DFT results

F1 O5 Ti4 (C2) was studied in r²SCAN, where its maximum atomic magnetic moment μ_max equals 0.25 μ_B, its μ0M equals 0.00 T and its energy gain of the FM state over the most stable alternative spin configuration equals -3 meV per magnetic atom.

Within r²SCAN+U, Hg-1234 (Ba2Ca3Cu4HgO10) is found to have a maximum atomic magnetic moment μ_max of 0.55 μ_B, a μ0M of 0.00 T and an energy gain of the FM state over the most stable alternative spin configuration of -153 meV per magnetic atom.

Within r²SCAN+U, Fe2 Na1 O4 Pt1 (P-3m1) is found to have a maximum atomic magnetic moment μ_max of 3.98 μ_B, a μ0M of 0.00 T, an absolute value of the spin polarization at EF of 0.00 % and an energy gain of the FM state over the most stable alternative spin configuration of -12 meV per magnetic atom.

Within r²SCAN, Li5Mn4Ga5CrTe15 (Cm) (remark: the magnetic order is undecided) is found to have a maximum atomic magnetic moment μ_max of 4.34 μ_B, a μ0M of 0.05 T and an energy gain of the FM state over the most stable alternative spin configuration of -39 meV per magnetic atom.

Ba2CdSbO6 (Fm-3m) was studied in r²SCAN, where its maximum atomic magnetic moment μ_max equals 0.16 μ_B, its μ0M equals 0.08 T, its absolute value of the spin polarization at EF equals 97 % and its energy gain of the FM state over the most stable alternative spin configuration equals 7 meV per magnetic atom.

Mn3 Rb1 Te4 Tl1 (Pbam) was studied in r²SCAN+rVV10, where its maximum atomic magnetic moment μ_max equals 4.28 μ_B, its μ0M equals 0.00 T and its energy gain of the FM state over the most stable alternative spin configuration equals -236 meV per magnetic atom.

Within r²SCAN, inverse Heusler Fe2CoAl is found to have a maximum atomic magnetic moment μ_max of 2.76 μ_B, a μ0M of 1.54 T, an absolute value of the spin polarization at EF of 56 % and an energy gain of the FM state over the most stable alternative spin configuration of 100 meV per magnetic atom.

Within r²SCAN+U, Mg1 Ni1 O7 P2 (P1) (remark: the magnetic order is undecided) is found to have a maximum atomic magnetic moment μ_max of 1.73 μ_B, a μ0M of 0.07 T and an energy gain of the FM state over the most stable alternative spin configuration of 0.0 meV per magnetic atom.